Computed values

Formula	Space group	Case	Functional	Remark	Result
La2BeO4	P21/c	-	HSEsol	-	computed Eg^dir 5.53 eV; computed band gap with SOC 5.50 eV; density 6.75 g/cm³; E_compound − E_competing phases 14 meV atom⁻¹
Pa3AgN4Se2	R3m, no. 160	-	r2SCAN	-	net spin moment 0.00 μ_B/atom
bismuth tin oxide Bi5Sn2O12	C2/m, no. 12	-	r2SCAN	the magnetic order is undecided	net spin moment 0.05 μ_B/atom
beryllium palladium selenide Be2PdSe3	P4_2/mmc, no. 131	temperature: 300	r2SCAN	-	c-axis lattice thermal conductivity at room temperature from the Boltzmann transport equation with r2SCAN 11.68 W/m-K
tin sesquioxide (Sn2O3)	R-3, no. 148	-	r2SCAN+rVV10	-	density 5.64 g/cm³; atomization energy per atom 4.77 eV per atom
KIn3Cl6	Pmc21	-	r2SCAN+rVV10	-	ΔEf -1.38 eV per atom
ScTiOs2	Fm-3m	(110) surface	PBEsol	-	workfunction 4.37 eV
barium uranium oxide Ba2U3O11	Cm, no. 8	temperature: 600	Boltzmann equation in r2SCAN+U	-	r2SCAN+U direction-averaged lattice thermal conductivity κL at 600 K 1.22 W/m-K; r2SCAN+U BTE phonon thermal conductivity κph in the direction of poorest heat conduction at 600 K 1.16 W/m-K; r2SCAN+U Boltzmann-transport phonon thermal conductivity anisotropy factor (highest/lowest direction) at T = 600 K 1.16; average phonon linewidth-to-frequency ratio at 600 K from the Boltzmann transport equation with r2SCAN+U 7.70 %; coherence fraction κC/κL at 600 K (r2SCAN+U, BTE) 42.00 %
Tl2SnBr6	Fm-3m	-	r2SCAN with the gap of HSE06, with independent particles	-	extinction coefficient k of the film at 193 nm 1.58; Re(ñ) of the film at 193 nm 2.84
beryllium polonide (BePo)	P6_3mc, no. 186	-	r2SCAN	-	volume 25.3 Å³/atom
vanadium molybdenum iron silicide V2Mo2Fe2Si5	Ibam, no. 72	-	r2SCAN	-	modulus of rigidity (G) 119 GPa; Young's modulus E 299 GPa
Hf12Mg3YC4N12	R-3m, no. 166	-	r2SCAN	-	width of the transparency window above the lowest plasmon 0.00 eV; width of the energy window where the principal components of Re ε differ in sign 0.00 eV; CIELAB chroma C*ab 26; CIELAB lightness 42; a* (redness/greenness) 22; CIE 1976 colour parameter b* -13